At the r²SCAN level, trigonal InAl5AsSb5 (space group P3m1) (pressurized to 1.5 GPa) (remark: without LO-TO splitting) shows a maximum zone-center phonon frequency (no LO-TO splitting) of 370 cm-1.
According to HISS, tetragonal LaYSn2 (space group P4/mmm) has a wavenumber of the lowest-lying optical phonon at the Brillouin zone centre (negative if imaginary) of 48.08 cm-1.
At the r²SCAN level, tetragonal K2Li2SSe (space group P4mm) shows a volume of 22.9 Å^3/atom.
At the r²SCAN level, monoclinic Si6GeCSn4 (space group C2) shows a unit-cell edge length a of 5.651 Å, a unit cell dimension b of 17.07 Å, a c-axis length of 5.650 Å, a crystallographic density Dx of 4.435 g/cm³, a mean nearest-neighbour distance of 2.304 Å and an angle β between the conventional lattice vectors a and c of 90.28 deg.
At the PET-OMAD-S (machine-learned potential) level, rhombohedral Cs4ZnSb2 (space group R-3m) shows a volume of 50.4 Å^3/atom.
According to HSE06, tetragonal NaAgZnSiTe4 (space group I-4) has an E_form of -0.45 eV/atom.
According to GW (G0W0@PBE), tetragonal Cs2ZnSiTe4 (space group I-42m) has a calculated energy gap of 2.38 eV.
At the r²SCAN level, tetragonal Sr2Cu2InSi (space group P4mm) shows a volume of 24.0 Å^3/atom.
According to PBEsol, tetragonal SrCaAl (space group P4/nmm) has a volume of 34.5 Å^3/atom.
At the HSE06 level, tetragonal RuTiAl (space group I4mm) (strained +6.75% in shear between [110] and [001]) shows a calculated energy gap of 0.00 eV.
At the HSEsol level, cubic CuBC4N4 (space group P-43m) (uniaxial strain ε = -3% along [001]) shows a volume of 15.6 Å^3/atom.
According to PET-OMAD-S (machine-learned potential), hexagonal La2Pd2GeAs (space group P-6m2) has an E_form of -1.13 eV/atom.